Formula	Symmetry	Case	Theory	Density of states within about 0.4 eV of the Fermi level [states/eV per atom]
intermetallic PtNiCu₃	No. 5	nickel-site palladium (Pd_Ni), site fraction 1/7	r²SCAN+rVV10	0.832
intermetallic SrZn₂Al₆	No. 123	neutral vacant strontium site (Va_Sr), 36-atom supercell	HSE06	0.357
intermetallic Y₃VPd₁₂	No. 123	neutral vacant palladium site (Va_Pd) (site 5 of 5), 32-atom supercell	r²SCAN	0.469
Al₃Au₂Hf₂RhZr	No. 38	neutral interstitial hydrogen atom (Hᵢ), 36-atom supercell	rev-vdW-DF2	0.493